Calculated properties

- Ga-Zn-O in the amorphous phase (Ga:Zn at. ratio 5:1), O atom (bonded to 3 Ga; 3.40 Å from the defect) at an O vacancy (charge 0; the missing O was bonded to 2 Ga and 1 Zn; nearest metals Ga at 1.6 Å, Ga at 1.8 Å, Zn at 2.5 Å, Ga at 3.0 Å and Ga at 3.3 Å): r2SCAN (remark: not checked against measurements; a learned potential made the glass; with the core hole its sign may differ) initial-state O 1s core-level binding energy shift relative to the O average in the defect-free film 0.43 eV, initial-state O 1s core-level binding energy shift relative to the same atom in the defect-free structure 0.00 eV
- SiO2 (amorphous, 4.1 surface OH per nm²), surface O atom (bonded to Si, and to W of the adsorbate; 0.4 Å below the adsorbate-free surface's top heavy atom; one of 3 alike) beside the adsorbed product of the step O-H* + (O)2WF4* → (O)3WF3* + HF (earlier: WF6 binds at O-H and loses F as HF, then the grafted group loses F as HF to another O-H), coverage 0.69 per nm²: r2SCAN+rVV10 (remark: one small patch, and a learned potential made the glass; the surface is metastable, as it has a lower form; the product may have lower forms) d_O-Si 1.64 Å, bond length between surface O and adsorbate W 1.90 Å
- θ-CuGa2: r2SCAN (remark: not checked against measurements) product of bulk resistivity and electron mean free path for current along a, with constant mean free path 8.96 ×10⁻¹⁶ Ω m², (ρ₀λ)_c, constant mean free path 13.1 ×10⁻¹⁶ Ω m², ρλ averaged over directions at constant λ 10.0 ×10⁻¹⁶ Ω m²
- Si(111), with one Cl on each top Si atom, recoil ejection of SiCl from the surface, kick 25° from the outward normal at a random open azimuth to the group SiCl as a whole, which has 3 Si-Si bonds to the surface and whose Si lies 2.06 Å below the highest atom, 1.15 nm² cell at 0 K, one trajectory after a recoil of 9.819 eV: r2SCAN molecular dynamics magnetic moment summed over the atomic spheres of the SiCl at 115.02 fs 0.00 μB, magnetic moment summed over the atomic spheres of the SiCl at 142.56 fs 0.00 μB, magnetic moment summed over the atomic spheres of the SiCl at 176.41 fs 0.17 μB, magnetic moment summed over the atomic spheres of the SiCl at 214.72 fs 0.31 μB
- non-crystalline In–Ga–Zn oxide with [In]:[Ga]:[Zn] = 2:1:1, O atom (bonded to 3 In and 1 Zn; 3.24 Å from the defect) at an O vacancy holding one H (charge +1; as H on metal; the missing O was bonded to 3 In and 1 Zn; nearest metals In at 1.9 Å, In at 2.5 Å, Zn at 2.6 Å, In at 2.7 Å and In at 3.3 Å): HSE06 on r2SCAN geometries (remark: such values missed their lab check; a learned potential made the glass; includes a lasting rearrangement of the glass) ¹⁷O quadrupole coupling constant (C_Q) 2.60 MHz
- aqueous cleavage of the Si-O bond of SiH3-OSiH3 (a cluster model of hydrogen silsesquioxane) by water (helped by H3PO4), 3 further explicit waters, etchant at 1 mol/L, direct path with no adduct: r2SCAN-D4/SMD//B3LYP-D4 (remark: this method missed its lab check) Gibbs energy of activation at 25 °C taken as the largest increase from the reactants or any preceding minimum 69.9 kJ mol⁻¹, log10 of the reaction rate per bond in 1/s from the Eyring equation at 25 °C with 1 M etchant 0.6
- gas-phase reaction InPh3 → InPh2 + Ph: ωB97M-V//PBE0-D3(BJ) (remark: not checked against measurements) enthalpy of bond dissociation at 298 K 319.5 kJ mol⁻¹, G(products) − G(reactants) at 298 K and 1 bar 259 kJ mol⁻¹, G(products) − G(reactants) at 500 K and 1 bar 216 kJ mol⁻¹, G(products) − G(reactants) at 700 K and 1 bar 173 kJ mol⁻¹
- oxygen interstitial in a-InGaZnO4, at a site where it rests at charge 0 as a peroxide ion, with O bonded to Ga at 1.88 Å, Zn at 1.98 Å, and O bonded to Zn at 2.02 Å, In at 2.45 Å: HSE06 (relaxed in HSE06) (remark: a learned potential made the glass; not checked against measurements, and a related check on crystals missed; the RPA puts such levels lower in energy; one site in one model; includes a lasting rearrangement of the glass) transition level (2−/0) below E_c 1.21 eV
- strontium- and zirconium-codoped wurtzite GaN, with 8.33% and 8.33% of cation sites occupied, respectively, stress-free, one quasi-random Ga40Sr4Zr4N48 cell, uniform polarization reversal through the layered hexagonal structure: LDA (remark: the same calculation in r2SCAN+rVV10 missed its lab check; real films switch at far lower fields) forward intrinsic coercive field (maximum-slope estimate from the switching path) 33.0 MV/cm, intrinsic coercive field from the maximum slope of the switching path, backward 29.9 MV/cm
- gaseous dicobalt hexacarbonyl tert-butylacetylene (CCTBA), C atom (bonded to 4 C), isolated molecule: r2SCAN on r2SCAN+rVV10 geometries ground-state partial charge on C from Bader analysis 0.14 e, Bader charge of C with the core hole (hole charge included) -0.98 e
- the gas-phase ion-pair formation e⁻ + SiH(NHtBu) → SiH⁻ + NHtBu⁺ (rearranged) + e⁻: B2GP-PLYP-D3(BJ)//ωB97X-D3(BJ) (remark: not checked against measurements) thermodynamic threshold (T = 0 K) 8.09 eV
- atomic H coadsorbed with acetylacetonate on Ru(0001) (acac preadsorbed at 2.5 per nm²), 1.59 nm² cell, acac: acetylacetonate: r2SCAN+rVV10//rev-vdW-DF2 (remark: the same calculation in rev-vdW-DF2 missed its lab check on clean surfaces; the clean surface's cell may differ in width) ΔΔE_ads vs. clean surface (positive = weaker binding) 0.08 eV
- In-Ga-O in the amorphous phase (In:Ga at. ratio 1:1), Ga atom (neighbours O at 1.83, 1.83, 1.84, 1.96 and 2.25 Å; nearest metal In at 2.95 Å; 3.95 Å from the defect) at interstitial H (charge 0; as H on metal; nearest metals In at 1.9 Å, Ga at 2.3 Å, In at 2.5 Å, Ga at 2.9 Å and In at 3.1 Å): HSE06 on r2SCAN geometries (remark: a learned potential made the glass; the structure isn't a minimum in HSE06; this method's Ga and In couplings were 30 to 70% too small in two measured radicals; the isotropic part lacks core polarization; this form is never the stable one in HSE06) ⁶⁹Ga isotropic hyperfine coupling constant -29.9 MHz, principal value of A(⁶⁹Ga) with the smallest magnitude -25.1 MHz, ⁶⁹Ga HFC tensor principal value of intermediate magnitude -32.0 MHz, principal ⁶⁹Ga hyperfine coupling constant of largest magnitude -32.8 MHz
- ZnO (P63mc) with La on 6.25% of the Zn sites (2.6×10²¹ cm⁻³), periodic array of neutral dopants, at the undoped r2SCAN lattice, no spin-orbit coupling: r2SCAN (remark: not checked against measurements) computed band gap of the pristine host 1.232 eV
- interstitial O in amorphous In-Ga-Zn oxide (In:Ga:Zn = 5:1:6), at a site where it rests at charge 0 as a peroxide ion, with O bonded to Zn at 2.05 Å, Zn at 2.16 Å, In at 2.22 Å, and O bonded to Zn at 1.94 Å, Zn at 2.24 Å, In at 2.32 Å, Zn at 2.46 Å: HISS (remark: a learned potential made the glass; not checked against measurements, and a related check on crystals missed; one site in one model) transition level (2−/0) below E_c 1.10 eV, transition level (2−/0) above E_v 1.92 eV
- a-Al2O3 with an OH site density of 7.2 sites/nm², reaction O-H* + AlMe2(OiPr) → O-AlMe2* + iPrOH (AlMe2(OiPr) = isopropoxodimethylaluminium) at a full inhibitor layer of acetic acid (bound by AcOH + OH* → C2H3O2* + H2O; 5.4 per nm²), less one molecule per cell,, 1.11 nm² cell: r2SCAN+rVV10 (remark: one patch of a glass that a learned potential made; the reference layer relaxed to a lower form; the slab has a lower form) TS H···O distance, shorter reacting contact 1.19 Å, transition-state H-O distance of the reacting pairs, longer of the two 1.26 Å, TS Al···O distance, shorter reacting contact 1.81 Å, transition-state Al-O distance of the reacting pairs, longer of the two 2.04 Å